DFT results

amorphous In-Zn oxide (In:Zn = 1:1), In atom (bonded to 5 O; 3.73 Å from the defect) at interstitial H (charge +1; as a hydroxyl; nearest metals Zn at 2.5 Å, In at 2.6 Å, In at 2.6 Å, In at 2.7 Å and In at 3.1 Å); r2SCAN meta-GGA (remark: such values missed their lab check, which had only other elements; a learned potential made the glass; includes a lasting rearrangement of the glass); indium-115 quadrupolar coupling C_Q 283 MHz; η_Q 0.33
amorphous InGaZnO_x (In/Ga/Zn molar ratio 3/1/1), In atom (with a share of the trapped electrons; neighbours O at 2.10, 2.13, 2.21 and 2.22 Å; nearest metal Zn at 3.00 Å; 1.62 Å from the defect) at an O vacancy (charge 0; the missing O was bonded to 2 In and 2 Zn; nearest metals In at 1.6 Å, In at 1.8 Å, Zn at 2.3 Å, Zn at 2.5 Å and Zn at 3.2 Å); HSE06 on r²SCAN geometries (remark: such values missed their lab check, which had only other elements; a learned potential made the glass; includes a lasting rearrangement of the glass; the sign means little, as η is near 1); indium-115 quadrupolar coupling C_Q -100 MHz; η_Q 0.93
amorphous In-Zn-O with In:Zn = 1:2, In atom (bonded to 6 O at 2.12 to 2.53 Å), defect-free, quenched sample 3; r2SCAN meta-GGA (remark: such values missed their lab check, which had only other elements; a learned potential made the glass); indium-115 quadrupolar coupling C_Q 159 MHz; η_Q 0.23
a-InGaZnO₄ cooled at a rate of 3 × 10¹² K/s, In atom (bonded to 6 O; 3.88 Å from the defect) at an O vacancy holding two H (charge 0; as two H on metals; the missing O was bonded to 2 In and 2 Zn; nearest metals In at 2.0 Å, Zn at 2.0 Å, Zn at 2.2 Å, In at 2.7 Å and Ga at 3.3 Å); LAK on r²SCAN geometries (remark: such values missed their lab check, which had only other elements; a learned potential made the glass; the sign means little, as η is near 1); indium-115 quadrupolar coupling C_Q 124 MHz
amorphous In-Zn-O with In:Zn = 2:1, In atom (bonded to 5 O at 2.06 to 2.15 Å), defect-free, quenched sample 7; HSE06 on r²SCAN geometries (remark: such values missed their lab check, which had only other elements; a learned potential made the glass); indium-115 quadrupolar coupling C_Q 221 MHz
amorphous In-Zn-O with In:Zn = 5:1, In atom (bonded to 5 O; to 6 O without the defect; 2.80 Å from the defect) at an O vacancy (charge 0; the missing O was bonded to 3 In; nearest metals In at 1.5 Å, In at 1.9 Å, In at 2.7 Å, In at 2.8 Å and Zn at 2.9 Å); HSE06 on r²SCAN geometries (remark: such values missed their lab check, which had only other elements; a learned potential made the glass); indium-115 quadrupolar coupling C_Q -233 MHz
amorphous InGaZnO_x (In/Ga/Zn molar ratio 10/1/1), In atom (bonded to 6 O at 2.10 to 2.33 Å), defect-free, quenched sample 5; r2SCAN meta-GGA (remark: such values missed their lab check, which had only other elements; a learned potential made the glass); indium-115 quadrupolar coupling C_Q -101 MHz; η_Q 0.30
amorphous In-Ga oxide (In:Ga = 2:1), In atom (with a share of the trapped electrons; neighbours O at 2.09, 2.11 and 2.25 Å; nearest metal In at 2.89 Å; 1.64 Å from the defect) at an O vacancy (charge 0; the missing O was bonded to 3 In; nearest metals In at 1.6 Å, In at 1.9 Å, In at 2.3 Å, In at 3.3 Å and In at 3.5 Å); LAK on r²SCAN geometries (remark: such values missed their lab check, which had only other elements; a learned potential made the glass; the sign means little, as η is near 1); indium-115 quadrupolar coupling C_Q -192 MHz; η_Q 0.84
amorphous InGaZnO_x (In/Ga/Zn molar ratio 1/4/1), In atom (bonded to 5 O; 3.78 Å from the defect) at an O vacancy holding one H (charge -1; as H on metal; the missing O was bonded to 2 Ga and 1 Zn; nearest metals Zn at 1.6 Å, Ga at 1.7 Å, Ga at 1.9 Å, Ga at 3.2 Å and Ga at 3.2 Å); HSE06 on r²SCAN geometries (remark: such values missed their lab check, which had only other elements; a learned potential made the glass; metals trap two of the electrons, and in HSE06 such forms are almost never as stable as charge +1); indium-115 quadrupolar coupling C_Q -310 MHz
amorphous In-Ga-O with In:Ga = 3:1, In atom (bonded to 6 O at 2.10 to 2.36 Å) (the 2nd highest in coupling of 3 such), defect-free, quenched sample 8; HSE06 on r²SCAN geometries (remark: such values missed their lab check, which had only other elements; a learned potential made the glass); indium-115 quadrupolar coupling C_Q -189 MHz
amorphous InGaZnO_x (In/Ga/Zn molar ratio 5/1/6), In atom (with a share of the trapped electrons; neighbours O at 2.11, 2.12 and 2.23 Å; H at 1.80 Å; nearest metal In at 2.99 Å; 1.53 Å from the defect) at an O vacancy holding one H (charge -1; as H on metal; the missing O was bonded to 4 In; nearest metals In at 1.5 Å, In at 2.1 Å, In at 2.2 Å, In at 2.5 Å and Zn at 3.7 Å); r2SCAN meta-GGA (remark: such values missed their lab check, which had only other elements; a learned potential made the glass; it may ionize in a larger cell; metals trap two of the electrons, and in HSE06 such forms are almost never as stable as charge +1); indium-115 quadrupolar coupling C_Q -149 MHz; η_Q 0.68
amorphous In-Ga oxide (In:Ga = 1:1), In atom (bonded to 5 O and 1 H; to 5 O without the defect; 2.14 Å from the defect) at an O vacancy holding one H (charge -1; as H on metal; the missing O was bonded to 3 In and 1 Ga; nearest metals Ga at 1.9 Å, In at 2.4 Å, In at 2.6 Å, In at 2.7 Å and In at 3.1 Å); LAK on r²SCAN geometries (remark: such values missed their lab check, which had only other elements; a learned potential made the glass; it may ionize in a larger cell; metals trap two of the electrons, and in HSE06 such forms are almost never as stable as charge +1; includes a lasting rearrangement of the glass); indium-115 quadrupolar coupling C_Q -174 MHz
amorphous InGaZnO_x (In/Ga/Zn molar ratio 1/1/2), In atom (bonded to 5 O at 2.07 to 2.20 Å), defect-free, quenched sample 7; HSE06 on r²SCAN geometries (remark: such values missed their lab check, which had only other elements; a learned potential made the glass); indium-115 quadrupolar coupling C_Q 137 MHz
amorphous InGaZnO_x (In/Ga/Zn molar ratio 3/2/1), In atom (bonded to 5 O; 3.59 Å from the defect) at an O vacancy (charge 0; the missing O was bonded to 1 In, 1 Ga and 2 Zn; nearest metals In at 1.7 Å, Zn at 1.9 Å, Zn at 2.2 Å, Ga at 2.6 Å and In at 3.6 Å); LAK on r²SCAN geometries (remark: such values missed their lab check, which had only other elements; a learned potential made the glass; includes a lasting rearrangement of the glass); indium-115 quadrupolar coupling C_Q -185 MHz
amorphous In-Ga-Zn oxide (In:Ga:Zn = 3:1:2), In atom (bonded to 5 O; 3.59 Å from the defect) at an O vacancy with one H 2.1 Å away (charge -1; as H on metal; the missing O was bonded to 3 In; the metals nearest to the vacant site are In at 1.8 Å, In at 2.1 Å, In at 2.5 Å, In at 3.7 Å and In at 3.7 Å); r2SCAN meta-GGA (remark: such values missed their lab check, which had only other elements; a learned potential made the glass; the structure isn't a minimum in HSE06; it may ionize in a larger cell; metals trap two of the electrons, and in HSE06 such forms are almost never as stable as charge +1; the sign means little, as η is near 1); indium-115 quadrupolar coupling C_Q 183 MHz; η_Q 0.94
amorphous In-Ga-O with In:Ga = 1:2, In atom (bonded to 5 O; 2.78 Å from the defect) at an O vacancy holding one H (charge -1; as H on metal; the missing O was bonded to 1 In and 2 Ga; nearest metals Ga at 1.5 Å, In at 1.6 Å, Ga at 2.3 Å, Ga at 3.3 Å and In at 3.4 Å); HSE06 on r²SCAN geometries (remark: such values missed their lab check, which had only other elements; a learned potential made the glass; metals trap two of the electrons, and in HSE06 such forms are almost never as stable as charge +1); indium-115 quadrupolar coupling C_Q -108 MHz
amorphous InGaZnO_x (In/Ga/Zn molar ratio 2/3/1), In atom (bonded to 6 O; 3.93 Å from the defect) at an O vacancy holding one H (charge -1; as H on metal; the missing O was bonded to 2 In, 1 Ga and 1 Zn; nearest metals In at 1.7 Å, Zn at 2.2 Å, Ga at 2.3 Å, In at 3.1 Å and Ga at 3.4 Å); r2SCAN meta-GGA (remark: such values missed their lab check, which had only other elements; a learned potential made the glass; it may ionize in a larger cell; metals trap two of the electrons, and in HSE06 such forms are almost never as stable as charge +1); indium-115 quadrupolar coupling C_Q 167 MHz; η_Q 0.83
amorphous InGaZnO_x (In/Ga/Zn molar ratio 2/1/3), In atom (neighbours O at 2.07, 2.22, 2.24 and 2.29 Å; H at 1.78 Å; nearest metal In at 3.29 Å; 1.78 Å from the defect) at an O vacancy holding two H (charge +2; as one H on metal and a hydroxyl; the missing O was bonded to 3 In and 1 Zn; nearest metals In at 2.0 Å, Zn at 2.3 Å, In at 2.4 Å, In at 2.8 Å and Zn at 2.8 Å); HSE06 on r²SCAN geometries (remark: such values missed their lab check, which had only other elements; a learned potential made the glass); indium-115 quadrupolar coupling C_Q -469 MHz; η_Q 0.41
In₂O₃ with an amorphous structure, In atom (bonded to 6 O; 3.37 Å from the defect) at an O vacancy (charge +2; the missing O was bonded to 3 In; nearest metals In at 2.0 Å, In at 2.1 Å, In at 2.2 Å, In at 3.4 Å and In at 3.6 Å); LAK on r²SCAN geometries (remark: such values missed their lab check, which had only other elements; a learned potential made the glass); indium-115 quadrupolar coupling C_Q -232 MHz
amorphous InGaZnO_x (In/Ga/Zn molar ratio 4/2/3), In atom (bonded to 6 O; 3.84 Å from the defect) at an O vacancy (charge +2; the missing O was bonded to 1 In, 1 Ga and 1 Zn; nearest metals In at 2.3 Å, Zn at 2.7 Å, Zn at 2.7 Å, Ga at 3.2 Å and Ga at 3.4 Å); r2SCAN meta-GGA (remark: such values missed their lab check, which had only other elements; a learned potential made the glass; includes a lasting rearrangement of the glass); indium-115 quadrupolar coupling C_Q -246 MHz; η_Q 0.21
amorphous In-Zn-O with In:Zn = 1:5, In atom (with a share of the trapped electrons; neighbours O at 2.14, 2.17, 2.22 and 2.37 Å; nearest metal Zn at 2.55 Å; 3.0 Å from the defect) at an O vacancy holding one H (charge -1; as H on metal; the missing O was bonded to 4 Zn; nearest metals Zn at 1.9 Å, Zn at 1.9 Å, Zn at 2.0 Å, Zn at 2.5 Å and In at 3.0 Å); HSE06 on r²SCAN geometries (remark: such values missed their lab check, which had only other elements; a learned potential made the glass; it may ionize in a larger cell; metals trap two of the electrons, and in HSE06 such forms are almost never as stable as charge +1); indium-115 quadrupolar coupling C_Q -323 MHz; η_Q 0.31
amorphous InGaZnO_x (In/Ga/Zn molar ratio 4/1/1), In atom (bonded to 5 O; to 6 O without the defect; 2.52 Å from the defect) at an O vacancy (charge +2; the missing O was bonded to 2 In and 1 Ga; nearest metals In at 2.5 Å, Ga at 2.6 Å, In at 2.6 Å, In at 3.2 Å and In at 3.5 Å); r2SCAN meta-GGA (remark: such values missed their lab check, which had only other elements; a learned potential made the glass); indium-115 quadrupolar coupling C_Q 332 MHz; η_Q 0.08
amorphous InGaZnO_x (In/Ga/Zn molar ratio 1/2/1), In atom (bonded to 6 O; 3.76 Å from the defect) at an O vacancy with one H 3.9 Å away (charge -1; as H on metal; the missing O was bonded to 2 Ga and 1 Zn; the metals nearest to the vacant site are Ga at 1.3 Å, Ga at 2.1 Å, In at 2.1 Å, Ga at 3.3 Å and Ga at 3.4 Å); r2SCAN meta-GGA (remark: such values missed their lab check, which had only other elements; a learned potential made the glass; metals trap two of the electrons, and in HSE06 such forms are almost never as stable as charge +1); indium-115 quadrupolar coupling C_Q 225 MHz; η_Q 0.84
amorphous InGaZnO_x (In/Ga/Zn molar ratio 1/1/4), In atom (bonded to 5 O; 3.56 Å from the defect) at an O vacancy (charge 0; the missing O was bonded to 4 Zn; nearest metals Zn at 1.6 Å, Zn at 1.9 Å, Zn at 1.9 Å, Zn at 3.0 Å and In at 3.6 Å); LAK on r²SCAN geometries (remark: such values missed their lab check, which had only other elements; a learned potential made the glass); indium-115 quadrupolar coupling C_Q 173 MHz
amorphous In-Ga-O with In:Ga = 1:5, In atom (bonded to 5 O; 2.91 Å from the defect) at an O vacancy (charge +2; the missing O was bonded to 3 Ga; nearest metals Ga at 1.6 Å, Ga at 2.0 Å, Ga at 2.1 Å, In at 2.9 Å and Ga at 3.6 Å); HSE06 on r²SCAN geometries (remark: such values missed their lab check, which had only other elements; a learned potential made the glass); indium-115 quadrupolar coupling C_Q 265 MHz
amorphous In-Ga-Zn oxide (In:Ga:Zn = 2:1:2), In atom (bonded to 5 O; 3.86 Å from the defect) at interstitial H (charge -1; as a hydroxyl; nearest metals Ga at 2.3 Å, Ga at 2.5 Å, Ga at 2.6 Å, Zn at 2.6 Å and In at 2.6 Å); r2SCAN meta-GGA (remark: such values missed their lab check, which had only other elements; a learned potential made the glass; metals trap two of the electrons, and in HSE06 such forms are almost never as stable as charge +1; includes a lasting rearrangement of the glass; the sign means little, as η is near 1); indium-115 quadrupolar coupling C_Q -163 MHz; η_Q 0.91
amorphous InGaZnO_x (In/Ga/Zn molar ratio 2/1/1), In atom (with a share of the trapped electrons; neighbours O at 2.12, 2.14, 2.16 and 2.45 Å; nearest metal Zn at 2.75 Å; 3.15 Å from the defect) at interstitial H (charge -1; as a hydroxyl; nearest metals Zn at 2.4 Å, Zn at 2.4 Å, Ga at 2.8 Å, In at 2.9 Å and Ga at 3.0 Å); r2SCAN meta-GGA (remark: such values missed their lab check, which had only other elements; a learned potential made the glass; it may ionize in a larger cell; metals trap two of the electrons, and in HSE06 such forms are almost never as stable as charge +1; the sign means little, as η is near 1); indium-115 quadrupolar coupling C_Q 264 MHz; η_Q 0.96